First-principles data

ZrVSe2Te2, 2D form; DFT (PBE); density of states within about 0.2 eV of the Fermi energy: 0.532 states/eV per atom; DOS spin polarization near E_F: 51.10 %